compound & space group & method & result & observed \\
\hline
RbAg2BiBr6 & R3 & r2SCAN+rVV10 shifted to the HSE06 gap & RI (long-wavelength limit) 2.08; ε$_{inf}$ 4.33; n(589 nm) 2.18; long-wavelength birefringence 0.013; Δn at 589 nm 0.019; ν$_d$ 15 & - \\
(NH4)2TiF5 & Pnma & r2SCAN+U+rVV10 shifted to the HSE06 gap & RI (long-wavelength limit) 1.49; ε$_{inf}$ 2.21; n(589 nm) 1.50; long-wavelength birefringence 0.040; Δn at 589 nm 0.040; ν$_d$ 69 & - \\
C$_3$H$_7$N$_2$O$_4$PS & P2$_1$/c, No. 14 & r2SCAN+rVV10 shifted to the HSE06 gap & RI (long-wavelength limit) 1.66; ε$_{inf}$ 2.77; n(589 nm) 1.69; long-wavelength birefringence 0.247; Δn at 589 nm 0.276; ν$_d$ 31 & - \\
Na$_2$GeO$_2$(OH)$_2$·5H$_2$O & P2$_1$, No. 4 & r2SCAN+rVV10 shifted to the HSE06 gap & RI (long-wavelength limit) 1.51; ε$_{inf}$ 2.28; n(589 nm) 1.52; long-wavelength birefringence 0.005; Δn at 589 nm 0.005; ν$_d$ 66 & - \\
CaBe2(PO4)2 & P21/c & r2SCAN shifted to the HSE06 gap & RI (long-wavelength limit) 1.60; ε$_{inf}$ 2.56; n(589 nm) 1.61; long-wavelength birefringence 0.010; Δn at 589 nm 0.011; ν$_d$ 89 & refractive index = 1.604 (hurlbutite, single crystal, at 589 nm, greatest principal value) \\
TbDyI$_6$ & C2, No. 5 & r2SCAN+rVV10 shifted to the HSE06 gap & RI (long-wavelength limit) 2.09; ε$_{inf}$ 4.37; n(589 nm) 2.18; long-wavelength birefringence 0.034; Δn at 589 nm 0.046; ν$_d$ 15 & - \\
ZnInF$_4$ & P1, No. 1 & r2SCAN shifted to the HSE06 gap & RI (long-wavelength limit) 1.76; ε$_{inf}$ 3.09; n(589 nm) 1.81; long-wavelength birefringence 0.171; Δn at 589 nm 0.233; ν$_d$ 18 & - \\
C18H48GeSi3Sn & R3 & r2SCAN+rVV10 shifted to the HSE06 gap & RI (long-wavelength limit) 1.68; ε$_{inf}$ 2.82; n(589 nm) 1.71; long-wavelength birefringence 0.011; Δn at 589 nm 0.014; ν$_d$ 33 & - \\
K$_3$CuGe$_4$ & Pmmn, No. 59 & r2SCAN shifted to the HSE06 gap & RI (long-wavelength limit) 2.97; ε$_{inf}$ 8.83; n(589 nm) 3.72; long-wavelength birefringence 0.768; Δn at 589 nm 1.274; direct optical absorption onset E$_{onset}$ at 1 μm⁻¹ 1.73 eV & - \\
CaScO(BO$_3$) & Pnma, No. 62 & r2SCAN shifted to the HSE06 gap & RI (long-wavelength limit) 1.78; ε$_{inf}$ 3.17; n(589 nm) 1.80; long-wavelength birefringence 0.017; Δn at 589 nm 0.016; ν$_d$ 52 & - \\
GaAlP$_2$ & R3m, No. 160 & r2SCAN shifted to the HSE06 gap & RI (long-wavelength limit) 2.82; ε$_{inf}$ 7.98; n(589 nm) 3.04; long-wavelength birefringence 0.001; Δn at 589 nm 0.004; direct optical absorption onset E$_{onset}$ at 1 μm⁻¹ 2.82 eV & - \\
MgSiAsP & Cc, No. 9 & r2SCAN shifted to the HSE06 gap & RI (long-wavelength limit) 2.85; ε$_{inf}$ 8.15; n(589 nm) 3.15; long-wavelength birefringence 0.028; Δn at 589 nm 0.065; direct optical absorption onset E$_{onset}$ at 1 μm⁻¹ 2.69 eV & - \\
Rb$_3$CrF$_6$ & Fm$\bar{3}$m, No. 225 & r2SCAN+U shifted to the HSE06 gap & RI (long-wavelength limit) 1.45; ε$_{inf}$ 2.10; n(589 nm) 1.46; ν$_d$ 86; direct optical absorption onset E$_{onset}$ at 1 μm⁻¹ 8.63 eV; theoretical absorption onset energy minus bandgap 2.59 eV & - \\
Rb3MnCl6 & P21/c & r2SCAN+U+rVV10 shifted to the HSE06 gap & RI (long-wavelength limit) 1.70; ε$_{inf}$ 2.89; n(589 nm) 1.75; long-wavelength birefringence 0.081; Δn at 589 nm 0.110; direct optical absorption onset E$_{onset}$ at 1 μm⁻¹ 1.86 eV & - \\
KPm$_2$AgS$_4$ & Cmcm, No. 63 & r2SCAN+rVV10 shifted to the HSE06 gap & RI (long-wavelength limit) 2.38; ε$_{inf}$ 5.69; n(589 nm) 2.55; long-wavelength birefringence 0.078; Δn at 589 nm 0.091; direct optical absorption onset E$_{onset}$ at 1 μm⁻¹ 2.48 eV & - \\
FeIn$_2$Se$_4$ & I$\bar{4}$, No. 82 & r2SCAN+rVV10 shifted to the HSE06 gap & RI (long-wavelength limit) 2.52; ε$_{inf}$ 6.36; n(589 nm) 2.80; long-wavelength birefringence 0.057; Δn at 589 nm 0.099; direct optical absorption onset E$_{onset}$ at 1 μm⁻¹ 2.17 eV & - \\
CuTaS3 & Pnma & r2SCAN shifted to the HSE06 gap & RI (long-wavelength limit) 3.19; ε$_{inf}$ 10.1; n(589 nm) 3.07; long-wavelength birefringence 0.494; Δn at 589 nm 0.582; direct optical absorption onset E$_{onset}$ at 1 μm⁻¹ 1.19 eV & - \\
NaLiTlSb & F$\bar{4}$3m, No. 216 & r2SCAN shifted to the HSE06 gap & RI (long-wavelength limit) 5.50; ε$_{inf}$ 30.3; n(589 nm) 2.33; direct optical absorption onset E$_{onset}$ at 1 μm⁻¹ 0.90 eV; theoretical absorption onset energy minus bandgap 0.18 eV; direct optical absorption onset E$_{onset}$ at 10 μm⁻¹ 1.17 eV & - \\
Ba4N2ICl & R-3m & r2SCAN+rVV10 shifted to the HSE06 gap & RI (long-wavelength limit) 2.24; ε$_{inf}$ 5.01; n(589 nm) 2.43; long-wavelength birefringence 0.002; Δn at 589 nm 0.016; direct optical absorption onset E$_{onset}$ at 1 μm⁻¹ 2.37 eV & - \\
Cs$_3$LaHo$_2$Se$_6$ & C2/m, No. 12 & r2SCAN+rVV10 shifted to the HSE06 gap & RI (long-wavelength limit) 2.27; ε$_{inf}$ 5.14; n(589 nm) 2.41; long-wavelength birefringence 0.074; Δn at 589 nm 0.102; ν$_d$ 11 & - \\
Sr2CuF7 & C2/c & r2SCAN shifted to the HSE06 gap & RI (long-wavelength limit) 1.56; ε$_{inf}$ 2.43; n(589 nm) 1.60; long-wavelength birefringence 0.184; Δn at 589 nm 0.211; ν$_d$ 14 & - \\
Li3MnTeO6 & C2 & r2SCAN+U shifted to the HSE06 gap & RI (long-wavelength limit) 1.86; ε$_{inf}$ 3.44; n(589 nm) 1.89; long-wavelength birefringence 0.178; Δn at 589 nm 0.199; ν$_d$ 32 & - \\
Fe$_2$CrTi$_3$(PO$_4$)$_6$ & P1, No. 1 & r2SCAN+U shifted to the HSE06 gap & RI (long-wavelength limit) 1.87; ε$_{inf}$ 3.51; n(589 nm) 1.77; long-wavelength birefringence 0.193; Δn at 589 nm 0.174; direct optical absorption onset E$_{onset}$ at 1 μm⁻¹ 1.54 eV & - \\
Rb2AgCl3 & Pnma & r2SCAN+rVV10 shifted to the HSE06 gap & RI (long-wavelength limit) 1.67; ε$_{inf}$ 2.80; n(589 nm) 1.70; long-wavelength birefringence 0.019; Δn at 589 nm 0.023; ν$_d$ 40 & - \\
CsBiGeO$_4$ & P2$_1$/m, No. 11 & r2SCAN shifted to the HSE06 gap & RI (long-wavelength limit) 1.83; ε$_{inf}$ 3.36; n(589 nm) 1.87; long-wavelength birefringence 0.052; Δn at 589 nm 0.060; ν$_d$ 29 & - \\
C$_{12}$H$_7$CuF$_5$N & P$\bar{1}$, No. 2 & r2SCAN+rVV10 shifted to the HSE06 gap & RI (long-wavelength limit) 1.76; ε$_{inf}$ 3.11; n(589 nm) 1.82; long-wavelength birefringence 0.375; Δn at 589 nm 0.414; ν$_d$ 18 & - \\
AgSnCl6 & C2/m & r2SCAN+rVV10 shifted to the HSE06 gap & RI (long-wavelength limit) 2.17; ε$_{inf}$ 4.69; n(589 nm) 2.14; long-wavelength birefringence 0.505; Δn at 589 nm 0.705; direct optical absorption onset E$_{onset}$ at 1 μm⁻¹ 1.68 eV & - \\
SrCd3O4 & Cmmm & r2SCAN shifted to the HSE06 gap & RI (long-wavelength limit) 2.18; ε$_{inf}$ 4.74; n(589 nm) 2.37; long-wavelength birefringence 0.015; Δn at 589 nm 0.020; direct optical absorption onset E$_{onset}$ at 1 μm⁻¹ 2.21 eV & - \\
SrYScTe$_4$ & P2/m, No. 10 & r2SCAN+rVV10 shifted to the HSE06 gap & RI (long-wavelength limit) 2.79; ε$_{inf}$ 7.80; n(589 nm) 3.61; long-wavelength birefringence 0.270; Δn at 589 nm 1.117; direct optical absorption onset E$_{onset}$ at 1 μm⁻¹ 1.99 eV & - \\
Ba2MgH6 & P-3m1 & r2SCAN shifted to the HSE06 gap & RI (long-wavelength limit) 2.05; ε$_{inf}$ 4.21; n(589 nm) 2.13; long-wavelength birefringence 0.023; Δn at 589 nm 0.037; ν$_d$ 17 & - \\
SrCdAsH & P6$_3$mc, No. 186 & r2SCAN shifted to the HSE06 gap & RI (long-wavelength limit) 2.76; ε$_{inf}$ 7.61; n(589 nm) 3.19; long-wavelength birefringence 0.260; Δn at 589 nm 0.513; direct optical absorption onset E$_{onset}$ at 1 μm⁻¹ 1.85 eV & - \\
LiAcSbH & P3m1 & r2SCAN shifted to the HSE06 gap & RI (long-wavelength limit) 3.11; ε$_{inf}$ 9.70; n(589 nm) 3.73; long-wavelength birefringence 0.108; Δn at 589 nm 0.167; direct optical absorption onset E$_{onset}$ at 1 μm⁻¹ 2.52 eV & - \\